Co2PdPtGe2 (space group P4mm); r2SCAN; total DOS at the Fermi energy calculated with SOC 0.28 per eV per atom
BaAgSb (space group R3m); r²SCAN+rVV10; total DOS at the Fermi energy calculated with SOC 0.02 per eV per atom